First-principles data

Within r2SCAN+SOC, MgYPt2Si2 (#164) is found to have a N(E) within ~0.2 eV of EF of 0.351 states/eV per atom.

Within GGA-PBEsol, MnCo2Ga3 (#123) is found to have a N(E) within ~0.2 eV of EF of 0.429 states/eV per atom, a spin polarization near the Fermi level of -6.25 %, a G_Hill of 78.81 GPa, a Young's modulus E in the Hill approximation of 205.7 GPa, a C11 of 289.6 GPa and a C12 of 107.3 GPa.

Within optB88-vdW, a (10-11) film of Au3SnBi3 (about 14 Å thick (on the ordered crystal's own axes), with Pb for the outermost Bi) is found to have a N(E) within ~0.2 eV of EF of 0.412 states/eV per atom.

Within HSE06 hybrid DFT, the (110) surface of SrY2Ni4Ga2 (C2/m) (7.6 Å film) is found to have a N(E) within ~0.2 eV of EF of 0.573 states/eV per atom.

a Ni4Zn3Ge(100) slab (#139) (3.8 Å thick layer) was studied in GGA-PBEsol (remark: doubtful), where its N(E) within ~0.2 eV of EF equals 0.632 states/eV per atom.

The (100) surface of RbAgInCl6 (C2) (3.5 Å film) was studied in r2SCAN meta-GGA, where its N(E) within ~0.2 eV of EF equals 0.415 states/eV per atom.

Within GGA-PBEsol, an YHfN2(11-20) slab (#166) (4.9 Å thick layer) is found to have a N(E) within ~0.2 eV of EF of 0.540 states/eV per atom.

a Sc3NiAl5(10-10) slab (#189) (5.8 Å thick layer) was studied in HSE06 hybrid DFT, where its N(E) within ~0.2 eV of EF equals 0.693 states/eV per atom.

The (010) surface of SrPtZn (Pnma) (6.7 Å film) was studied in HSE03+SOC, where its N(E) within ~0.2 eV of EF equals 0.335 states/eV per atom.

WCrFeAl (F-43m) was studied in r2SCAN meta-GGA, where its N(E) within ~0.2 eV of EF equals 0.704 states/eV per atom, its avg. Fermi velocity vF equals 2.157 10⁵ m/s, its spin polarization near the Fermi level equals -97.13 %, its C44 equals 152.3 GPa and its largest local spin magnetic moment μ_spin equals 0.985 Bohr magnetons.

The (100) surface of Ag5Sn (Cmmm) (8.4 Å film) was studied in EV93, where its N(E) within ~0.2 eV of EF equals 0.292 states/eV per atom.

Within DFT-LDA, Zr2Ag3 (#139) is found to have a N(E) within ~0.2 eV of EF of 0.462 states/eV per atom.

Within SG4, the (101) surface of Ta8Mo (I4/mmm) (12.3 Å film) (remark: doubtful) is found to have a N(E) within ~0.2 eV of EF of 1.063 states/eV per atom.

Ti2MnIn (#123) was studied in HSE06 hybrid DFT, where its N(E) within ~0.2 eV of EF equals 0.236 states/eV per atom and its avg. Fermi velocity vF equals 3.158 10⁵ m/s.

Within WC, a V4AgGaC2(11-20) slab (#187) (7.2 Å thick layer) is found to have a N(E) within ~0.2 eV of EF of 0.828 states/eV per atom.

Within GGA-PBEsol, a CeCu2Si2(100) slab (#139) (6.0 Å thick layer) is found to have a N(E) within ~0.2 eV of EF of 2.342 states/eV per atom.

a CaY2Cu(110) slab (#123) (7.4 Å thick layer) was studied in r2SCAN meta-GGA, where its N(E) within ~0.2 eV of EF equals 0.913 states/eV per atom.

Within DFT-LDA, a BaPt2Zn4(100) slab (#136) (7.9 Å thick layer) is found to have a N(E) within ~0.2 eV of EF of 0.362 states/eV per atom.

Within HSE06 hybrid DFT, V4N2PAs (#187) is found to have a N(E) within ~0.2 eV of EF of 0.466 states/eV per atom.

Within r2SCAN meta-GGA, a thin (010)-oriented layer of NiV2Se4 (film thickness ~8 Å) is found to have a N(E) within ~0.2 eV of EF of 0.753 states/eV per atom.

Within vdW-DF, a Ru5Pt2(010) slab (#71) (9.5 Å thick layer) is found to have a N(E) within ~0.2 eV of EF of 1.309 states/eV per atom.

SnTe2 (P-3m1) was studied in DFT-LDA, where its N(E) within ~0.2 eV of EF equals 0.549 states/eV per atom and its avg. Fermi velocity vF equals 9.313 10⁵ m/s.

Within HISS+SOC, a SrLaSi4(100) slab (#119) (4.4 Å thick layer) is found to have a N(E) within ~0.2 eV of EF of 0.500 states/eV per atom.

Within rMS-RPBEl, a (101) film of IrAuSn4 (about 11 Å thick ({111} on the underlying cubic axes), with Ge for the outermost Sn) is found to have a N(E) within ~0.2 eV of EF of 0.395 states/eV per atom.